Q: What does hybrid DFT (HSE06) give for a Mg-for-Si substitution next to a Mg-for-Si substitution in 4H-silicon carbide (4H polytype, charge -1, spin 3/2, on the hexagonal site of Si and the quasi-cubic site of Si, about C1 symmetry, nucleus: C with 3 Si at 1.85 to 1.87 Å and 1 Mg at 2.17 Å, 3.52 Å from the atom with the most spin)?
A: The principal ¹³C hyperfine value (smallest in size) is -1.74 MHz, the principal ¹³C hyperfine value (middle in size) is -1.96 MHz, the principal ¹³C hyperfine value (largest in size) is 50.3 MHz and the core-polarization part of the isotropic ¹³C hyperfine coupling is -20.1 MHz.

Q: What does hybrid DFT (HSE06) give for substitutional Y in C (carbon) (Fd-3m, cubic) (charge 0, spin 1/2, about Cs symmetry, nucleus: C with 4 C at 1.51 to 1.56 Å, 2.2 Å from the atom with the most spin, mean of 2 alike)?
A: The principal ¹³C hyperfine value (smallest in size) is 23.3 MHz, the principal ¹³C hyperfine value (middle in size) is 23.6 MHz, the principal ¹³C hyperfine value (largest in size) is 31.4 MHz and the core-polarization part of the isotropic ¹³C hyperfine coupling is -1.99 MHz.